At the r²SCAN+rVV10 level, dithallium tritelluride [C2/c, No. 15] shows a mean on-site force constant Φ_ii of Tl of 20 N/m and a mean on-site force constant Φ_ii of Te of 59 N/m.
According to r²SCAN+rVV10, elpasolite Cs2NaTbCl6 has a mean on-site force constant Φ_ii of Cs of 18 N/m, a mean on-site force constant Φ_ii of Na of 47 N/m, a mean on-site force constant Φ_ii of Tb of 183 N/m and a mean on-site force constant Φ_ii of Cl of 56 N/m.
According to r2SCAN, ScAlTeO6 [P-31c, No. 163] has a mean on-site force constant Φ_ii of Sc of 199 N/m, a mean on-site force constant Φ_ii of Al of 325 N/m, a mean on-site force constant Φ_ii of Te of 804 N/m and a mean on-site force constant Φ_ii of O of 258 N/m.
According to r2SCAN, TlPrMo2O8 [P4/nnc, No. 126] has a mean on-site force constant Φ_ii of Tl of 21 N/m, a mean on-site force constant Φ_ii of Pr of 190 N/m, a mean on-site force constant Φ_ii of Mo of 942 N/m and a mean on-site force constant Φ_ii of O of 244 N/m.
According to r2SCAN, Ca3(BO3)As [P63/mmc] has a mean on-site force constant Φ_ii of Ca of 102 N/m, a mean on-site force constant Φ_ii of B of 647 N/m, a mean on-site force constant Φ_ii of As of 76 N/m and a mean on-site force constant Φ_ii of O of 316 N/m.
At the r²SCAN+U level, Mg(VO)2(PO4)2 [C2/m, No. 12] shows a mean on-site force constant Φ_ii of Mg of 189 N/m, a mean on-site force constant Φ_ii of V of 507 N/m, a mean on-site force constant Φ_ii of P of 987 N/m and a mean on-site force constant Φ_ii of O of 347 N/m.
According to r2SCAN, Y2PtN2 [I4/mmm, No. 139] has a mean on-site force constant Φ_ii of Y of 193 N/m, a mean on-site force constant Φ_ii of Pt of 164 N/m and a mean on-site force constant Φ_ii of N of 189 N/m.
At the r2SCAN level, Cu2HgSiSe2S2 [C2] shows a mean on-site force constant Φ_ii of Cu of 59 N/m, a mean on-site force constant Φ_ii of Hg of 65 N/m, a mean on-site force constant Φ_ii of Si of 242 N/m, a mean on-site force constant Φ_ii of Se of 142 N/m and a mean on-site force constant Φ_ii of S of 155 N/m.
According to r2SCAN, Li2Nb2SeS3 [P3m1, No. 156] has a mean on-site force constant Φ_ii of Li of 32 N/m, a mean on-site force constant Φ_ii of Nb of 305 N/m, a mean on-site force constant Φ_ii of Se of 176 N/m and a mean on-site force constant Φ_ii of S of 172 N/m.
According to r²SCAN+rVV10, zero-dimensional perovskite tetracesium lead hexabromide [R-3c, No. 167] has a mean on-site force constant Φ_ii of Cs of 27 N/m, a mean on-site force constant Φ_ii of Pb of 68 N/m and a mean on-site force constant Φ_ii of Br of 31 N/m.
At the r²SCAN+rVV10 level, diyttrium tritelluride [C2/m, No. 12] shows a mean on-site force constant Φ_ii of Y of 102 N/m and a mean on-site force constant Φ_ii of Te of 85 N/m.
At the r²SCAN+rVV10 level, Ra2H2Te [I4/mmm] shows a mean on-site force constant Φ_ii of Ra of 66 N/m, a mean on-site force constant Φ_ii of H of 34 N/m and a mean on-site force constant Φ_ii of Te of 47 N/m.